{"formula": "ordered Si0.5Sn0.25Ge0.25", "sg": "Pmm2", "case": "superlattice with a 1 + 1 repeat", "xc": "PW91", "calculated band gap [eV]": 0.00}
{"formula": "PbSiCSn", "sg": "Pmn21", "xc": "PBEsol", "mean atomic volume [Å³ per atom]": 19.9}
{"formula": "Cd3Zn3S2Se2Te2", "sg": "Pm", "case": "superlattice with a 1 + 1 repeat", "xc": "PBE", "CBM effective mass [m_e]": 0.08}
{"formula": "ScInSTe2", "case": "atomically thin sheet", "xc": "PBE", "remark": "doubtful", "electron affinity (EA) [eV]": 4.61}
{"formula": "MoWGe2Si2", "sg": "Amm2", "case": "1 + 1 superlattice", "xc": "LDA", "mean atomic volume [Å³ per atom]": 14.0}
{"formula": "MoTiSi2", "sg": "P-6m2", "xc": "r2SCAN", "density of states within about 0.4 eV of the Fermi energy [states/eV per atom]": 0.524}
{"formula": "CoNi2Fe2", "sg": "P4/m", "case": "superlattice with a 1 + 1 repeat", "xc": "WC", "magnetic moment [Bohr magnetons per atom]": 1.58}
{"formula": "TaS2", "case": "atomically thin sheet", "xc": "r2SCAN", "density of states within about 0.2 eV of the Fermi energy [states/eV per atom]": 0.520}